Calculated properties

We ran PBEsol on monoclinic Sb2SiO5 in P21/c (remark: without LO-TO splitting) and found that its highest phonon wavenumber at q = 0 (without LO–TO splitting) is 987 1/cm.